Calculated properties

antifluorite Li2Te
functional: DFT (PBEsol)
band gap temperature coefficient near 300 K at fixed lattice: -0.440 meV/K
optical dielectric constant ε_∞ (PBEsol): 5.1
ε_0 (PBEsol): 8.8
average polar phonon energy (PBEsol): 40 meV

Al3PS3 [Pc]
functional: DFT (PBEsol)
band gap temperature coefficient near 300 K at fixed lattice: -0.773 meV/K
optical dielectric constant ε_∞ (PBEsol): 5.8
ε_0 (PBEsol): 8.6
average polar phonon energy (PBEsol): 45 meV

potassium sodium antimonide KNa2Sb [Fm-3m]
functional: DFT (PBEsol)
band gap temperature coefficient near 300 K at fixed lattice: -0.165 meV/K
optical dielectric constant ε_∞ (PBEsol): 8.7
ε_0 (PBEsol): 17.8
average polar phonon energy (PBEsol): 17 meV